## the aqueous cleavage of the Si-O bond of Si(OH)3-OB(OH)3⁻ (a cluster model of borosilicate glass) by HF with H3O⁺, 3 further explicit waters, etchant at 1 mol/L, its parts already together, associative path
r2SCAN-D4/SMD//B3LYP-D4 results
remark: this method missed its lab check
complexation free energy at 25 °C (reactant complex minus separated reactants): -40.6 kJ/mol
relative Gibbs energy of TS1 (Si-F formation, 25 °C, separated reactants taken as zero): 7.8 kJ/mol
relative free energy ΔG of the adduct IM1 at 25 °C (separated reactants taken as zero): -4.9 kJ/mol
Gibbs free energy change from the separated reactants to the second intermediate, an adduct, at 25 °C: -13.5 kJ/mol
G$_{rel}$ of the 3rd TS (H transfer, T = 25 °C, zero at separated reactants): -8.4 kJ/mol
relative Gibbs energy of intermediate 3 (adduct, 25 °C, separated reactants = 0): -10.8 kJ/mol

## the gas-phase reaction BMe(NMe2)2 → B(NMe2)2 + Me
ωB97M(2)//PBE0-D3(BJ) results
remark: not checked against measurements
bond strength as the dissociation enthalpy at T = 298 K: 425.1 kJ/mol

## one Co atom on free-standing graphene with a single C vacancy whose 3 rim atoms are replaced by N, at the transition state for passing through
r2SCAN+rVV10 results
perpendicular distance from the mid-plane of the sheet: 0.15 Å
Co Bader charge: 0.94 e
Hirshfeld magnetic moment of Co: 1.94 μB
total magnetic moment: 2 μB
minimum Co–N separation: 1.71 Å
E$_{def}$(sheet): 1.67 eV

## amorphous phase of In-Ga-Zn-O with 1:1:4 cation stoichiometry, O atom (bonded to 1 In, 1 Ga and 1 Zn; to 1 In, 1 Ga and 2 Zn without the defect; 3.77 Å from the defect) at interstitial H (charge +1; as a hydroxyl; nearest metals Ga at 2.4 Å, Zn at 2.6 Å, In at 2.6 Å, Ga at 3.1 Å and Ga at 3.5 Å)
r²SCAN results
remark: not checked against measurements; a learned potential made the glass; without the cell's charged background, about 0.2 eV higher per unit of positive charge; with the core hole its sign may differ
initial-state contribution to the O 1s binding energy shift from the average over O atoms in the defect-free film: -0.19 eV
O 1s binding energy shift in the initial-state approximation, relative to the same atom without the defect: -0.01 eV

## free pair of neutral boron and carbon atoms, lowest electronic state found, relative to the separated-atom limit
scalar-relativistic LDA results
remark: not checked against measurements
interaction energy at a separation of 0.05 Å: 6367.7 eV
interaction energy at a separation of 0.07 Å: 4096.8 eV
interaction energy at a separation of 0.1 Å: 2487.4 eV
interaction energy at a separation of 0.125 Å: 1778.8 eV
interaction energy at a separation of 0.15 Å: 1325.8 eV
interaction energy at a separation of 0.2 Å: 791.1 eV

## the product complex of the gas-phase reaction MoCl5 + Si(OSiH3)3 → MoCl4 + SiCl(OSiH3)3, triplet; second reactant: a molecular model of an E′ centre, which is a threefold Si with an unpaired electron; surface modeled: silica
ωB97M-V//ωB97X-D3(BJ) results
remark: not checked against measurements
relative enthalpy at 298 K (vs. separated reactants): -384.0 kJ/mol

## hydroxylated α-Al$_{2}$O$_{3}$(0001) surface (15.3 bridging OH nm⁻²), reaction O-H* + O-Hf(OH)3* → (O)2Hf(OH)2* + H2O (condensation; following O-H* + HfCl4 → O-HfCl3* + HCl and then O-HfCl3* + H2O → O-HfCl2(OH)* + HCl and then O-HfCl2(OH)* + H2O → O-HfCl(OH)2* + HCl and then O-HfCl(OH)2* + H2O → O-Hf(OH)3* + HCl; the grafted Hf is bonded to one O and two OH of the surface), 1.37 nm² surface cell
ωB97M-V//r2SCAN+rVV10 results
remark: not checked against measurements
energy barrier: 0.71 eV
ΔE‡_rev (adsorbed products): 0.39 eV
overall energy barrier including desorption (largest rise from any state to a later one): 1.72 eV

## Ge(111) with a monolayer of H (one on each outermost Ge atom), etch step (*Ge)3GeF + F2(g) → (*Ge)2GeF2 + *GeF (F2 breaking the Ge-Ge back bond), 1.25 nm² surface cell
r2SCAN+rVV10 results
remark: its k-points omit Γ, so the gap may be too wide
calculated E$_{g}$ of the thin slab before reaction, surface states included: 1.48 eV
calculated thin-slab band gap including surface states after the reaction step and removal of any gaseous product: 1.61 eV

## monoclinic hafnium oxide, H$_{\mathrm{i}}$–Zr$_{\mathrm{Hf}}$ pair, net magnetization 1 μB (q = 0), 0 μB (q = -1), metastable geometry for q = 0
HSE06 + one-dimensional multiphonon theory results
remark: one charge is never the lowest (negative U); the host also self-traps holes; other routes probably dominate; near or past the s-wave limit, so it only shows fast capture; depends on where the coupling is taken; such values missed their lab check badly, and real capture can be far faster
hole capture cross-section σ$_{p}$ at 300 K via direct multiphonon emission, defect charge q = -1 before capture: 6.6e-16 cm²
hole capture cross-section σ$_{p}$ at 150 K via direct multiphonon emission, defect charge q = -1 before capture: 6.1e-16 cm²
hole capture cross-section σ$_{p}$ at 450 K via direct multiphonon emission, defect charge q = -1 before capture: 1.1e-15 cm²
direct multiphonon rate coefficient for hole capture at T = 300 K into the defect with initial charge q = -1: 4.4e-09 cm³/s
E$_{a}$(σ$_{p}$) near 300 K, q = -1 before capture: 0.02 eV

## a-InGaZnO$_{4}$ (low density, 5.53 g/cc), O atom (bonded to 3 In and 1 Ga; 3.10 Å from the defect) at an O vacancy holding one H (charge -1; as H on metal; the missing O was bonded to 4 In; nearest metals In at 1.9 Å, In at 2.0 Å, In at 2.5 Å, In at 2.7 Å and Ga at 3.6 Å)
LAK on r2SCAN geometries results
remark: such values missed their lab check; a learned potential made the glass; metals trap two of the electrons, and in HSE06 such forms are almost never as stable as charge +1; includes a lasting rearrangement of the glass; the sign means little, as η is near 1
¹⁷O quadrupolar coupling constant C_Q: -1.91 MHz

## the gas-phase silylation Ir(C2H4)2Cp + SiH4 → Ir(C2H4)2(SiH3) + CpH
PW6B95-D3(BJ)//ωB97X-D3(BJ) results
remark: not checked against measurements
enthalpy of the singlet transition state for step 2 of 2 relative to the separated reactants at 298 K: 121.1 kJ/mol

## TaZn$_{2}$ (No. 194), r2SCAN lattice parameters and atomic positions
HSE results
areal ballistic conductance for transport normal to the (0001) plane: 0.316 ×10¹⁵ S/m²
areal ballistic conductance for transport normal to the (10$\bar{1}$0) plane: 0.245 ×10¹⁵ S/m²
areal ballistic conductance for transport normal to the (11$\bar{2}$0) plane: 0.242 ×10¹⁵ S/m²
areal ballistic conductance for transport normal to the (10$\bar{1}$1) plane: 0.264 ×10¹⁵ S/m²

## gaseous CF2ClI, name: chlorodifluoroiodomethane
CCSD(T)//ωB97X-D3(BJ) results
remark: not checked against measurements
vertical first electron affinity: 0.18 eV
electron affinity E(optimized neutral) − E(optimized anion): 1.36 eV
anion vertical electron detachment energy (VEDE): 2.54 eV

## adsorbate-free Ir (111) facet, O atom (bonded to C, and to Ir of the surface) of intact adsorbed acetic acid, coverage = 0.98/nm2
PBEsol ΔSCF on r2SCAN+rVV10 geometries results
remark: not checked against measurements
ΔBE(O 1s) vs. O bonded to C in AcOH(g) (adsorbate-free surface work function Φ added): -0.46 eV

## amorphous phase of In-Ga-Zn-O with 2:3:1 cation stoichiometry, Ga atom (bonded to 5 O at 1.90 to 1.97 Å), quenched, defect-free, sample ID 1
HSE06 on r2SCAN geometries results
remark: such values missed their lab check; a learned potential made the glass
⁷¹Ga C_Q: -14.1 MHz

## Ta substituting for Mo adjacent to V_Se in free-standing monolayer 2H-MoSe$_{2}$
r2SCAN+rVV10 results
remark: not checked against measurements
binding energy (isolated defects minus complex) for neutral pair from neutral constituents: 0.08 eV

## aluminum antimonide, Mn$_{\mathrm{Al}}$ center
DD-RSH-CAM results
remark: this method missed its lab check
highest stable charge state: 0.00 e
lowest stable charge state: -1 e

## CuAu-I ordered InGaAs2 (P-4m2), Ga on As's site, net spin 0 μB at charge 0 and 1 μB at charge -1
DD-r2SCAN + one-dimensional multiphonon theory with HSE06 coupling results
remark: other routes probably dominate; depends on where the coupling is taken; such values missed their lab check badly, and real capture can be far faster
direct MPE electron capture cross section at 300 K (initial charge 0): 4.5e-24 cm²

## gas-phase reaction SiH2(NHtBu)2 → SiH2(NH2)(NHtBu) + Me2C=CH2
r2SCAN-D4//PBE0-D3(BJ) results
remark: not checked against measurements
ΔH‡ (298 K), one step: 289.2 kJ/mol

## Cl substituting for Ru at the metastable form of the coincidence interface of RuAl(110) with O-terminated α-quartz SiO2(0001), one solute atom per 1.26 nm², matched at 10:6 surface cells, rotated by 0°, SiO2 strained by 1.1% and -1%
r²SCAN results
remark: not checked against measurements; an idealized interface, with no sites tried inside the SiO2; the partner has distorted; the clean interface may be only metastable; a lower, rearranged form isn't counted; the host has moments that may be an artifact; the interface was relaxed in a higher electronic state; the conductor would break within itself first; the fracture surfaces are metastable; the bare oxygen-rich face may have a lower form
free-surface segregation energy (substitutional, bulk RuAl reference, solute on the RuAl fracture face, negative = binding): -5.45 eV

## titanium nitride (No. 225), surface step with line direction [011] on the (100) plane, not reconstructed, height of one monolayer
r2SCAN+rVV10 on rescaled PBEsol geometries results
remark: not checked against measurements; not resolved from the numerical error
step-step repulsion strength A (energy per length A/w² at step spacing w): 989 meV Å

## reaction Mo((CH3)3CN)Cl* → Mo((CH3)3CN)* + Cl* on Mo(110)
r2SCAN+rVV10//rev-vdW-DF2 results
remark: the same calculation in rev-vdW-DF2 missed its lab check
activation energy from the adsorbed reactant: 0.37 eV

## isolated Cu adatom on single-layer MoTe$_{2}$
r2SCAN+rVV10 results
nearest-neighbor Te distance at the lowest-energy site: 2.47 Å
height above the topmost atom of the clean surface at the most stable adsorption site: 1.22 Å
Bader charge at the most stable site: 0.14 e
magnitude of the adatom's Hirshfeld magnetic moment (spin only) at the lowest-energy site: 0.21 μB

## dissociation step *CHCHC → *CHC + *CH on the (111) facet of Al$_{3}$Sc terminated by both Al and Sc
rev-vdW-DF2 results
remark: the saddle has no imaginary mode on a rigid slab
C–C distance at the transition state (breaking bond): 2.30 Å
Bader charge on the adsorbate in the transition state (net): -2.93 e
ZPE correction to the forward barrier: -0.12 eV

## wurtzite GaN with Mg on 16.7% of the cation sites and Hf on 16.7% of the cation sites, (0001) film at -2% biaxial strain, one quasi-random Ga32Mg8Hf8N48 cell
GGA-PBEsol results
remark: not checked against measurements
electromechanical coupling coefficient k_t²: 3.3 %

## LuPtGa (Pnma), r2SCAN structure, axes b < a < c
r2SCAN + Boltzmann transport with a constant mean free path results
remark: this method missed its lab check; the bands' parts of the mean Hall coefficient nearly cancel, so unequal scattering could change even its sign; so anisotropic that a polycrystal's value can lie far from the mean
apparent carrier concentration from the magnitude of the mean Hall coefficient at 295 K: 10.3 ×10²² cm⁻³
μ$_{H}$(295 K) per nm of mean free path: 0.426 cm²/(V s)

## an O vacancy with added N near the interface of amorphous Al2O3 on amorphous InGa3Zn2O8, 1.1 Å into the amorphous InGa3Zn2O8 from interface 1
r²SCAN results
remark: one site in one model; a lower structure may be missing; includes a wider rearrangement of the stack; an unsure charge correction; its depth differs with its charge; not checked against measurements
energy required to remove the N atom to a free atom, with the Fermi level at the VBM of amorphous InGa$_{3}$Zn$_{2}$O$_{8}$: 4.06 eV

## LaSi2 (I41/amd), 0.2 at.% excess Si
RPBE + transition-state theory with r2SCAN vibrations results
remark: the same calculation in r2SCAN missed its lab check on diffusion in compounds; leaves out a mechanism that could be faster; a lower path may exist
activation energy for net-transport (non-tracer) diffusion of whole formula units in the basal plane at 300 °C: 2.78 eV
log10 D of whole formula units (D in cm²/s, net transport, not tracer) at 100 °C, perpendicular to the c axis: -39.6
log10 D of whole formula units (D in cm²/s, net transport, not tracer) at 300 °C, perpendicular to the c axis: -26.4
log10 D of whole formula units (D in cm²/s, net transport, not tracer) at 400 °C, perpendicular to the c axis: -22.8

## pseudomorphic Pt overlayer on bare θ-TaN(0001)-Ta
r2SCAN+rVV10 results
biaxial misfit strain relative to the film's own fcc (111) plane (tensile positive): 5.6 %

## interstitial hydrogen near the interface between Al$_{2}$O$_{3}$ and Si(001), 6.4 Å into the amorphous Al2O3 from interface 2, the lower (001) face of Si against Al2O3, bonded to 1 O at charge +1, bonded to 2 Al at charge -1
HSE results
remark: one site in one model; this method missed its lab check
+1/-1 CTL with respect to the VBM of Si: 0.92 eV
trap depth below the Si conduction band, +1/-1 transition: 0.21 eV
+1/-1 trap level above the valence band edge of amorphous Al$_{2}$O$_{3}$: 3.83 eV
E$_{C}$ − E$_{t}$ (+1/-1, a-Al$_{2}$O$_{3}$): 1.61 eV

## gallium nitride (No. 216), (111) nanotwin three interplanar spacings thick, two interfaces together, periodic repeat of 55 Å
TASK on r2SCAN geometries results
remark: not checked against measurements; a shift away from the gap comes only from the repetition
calculated bandgap narrowing: 0.027 eV
valence band edge shift with respect to the perfect crystal: 0.037 eV
ΔE$_{c}$ relative to the perfect crystal (positive = higher in energy): 0.010 eV

## amorphous phase of In-Ga-Zn-O with 3:1:2 cation stoichiometry, O atom (bonded to 4 In; 3.18 Å from the defect) at an O vacancy (charge +2; the missing O was bonded to 3 In; nearest metals In at 2.1 Å, In at 2.2 Å, In at 2.6 Å, In at 2.7 Å and Zn at 3.6 Å)
HSE06 on r2SCAN geometries results
remark: such values missed their lab check; a learned potential made the glass
¹⁷O quadrupolar coupling constant C_Q: 2.01 MHz